Q: What does r2SCAN ΔSCF on r2SCAN+rVV10 geometries give for a Mg atom (in C5H5Mg; bonded to 5 C, and to 3 O of the surface) of the adsorbed product of the step O-H* + MgCp2 → O-Mg(C5H5)* + CpH on hydroxylated MgO(111), with 13.1 bridging OH per nm² (coverage 1.09 per nm²) (remark: its lab check passed, but had no case like this; its calibration, in a metal, may not carry over; the product may have lower forms)?
A: The Mg 2p3/2 XPS peak position on a binding-energy scale zeroed at the adsorbate-free surface's vacuum level and calibrated with one measured line is 52.72 eV.

Task: estimate the PBEsol ΔSCF on r2SCAN+rVV10 geometries result for a Mg atom (in C5H5Mg; bonded to 5 C, and to Si of the surface) of the adsorbed product of the step Si-H* + MgCp2 → Si-Mg(C5H5)* + CpH on Si(100)-(2×1), with one H on each dimer atom (coverage 0.85 per nm²) (remark: its lab check passed, but had no case like this; its calibration, in a metal, may not carry over; the product may have lower forms).
Answer: Mg 2p3/2 XPS peak position on a binding-energy scale zeroed at the adsorbate-free surface's vacuum level and calibrated with one measured line 55.21 eV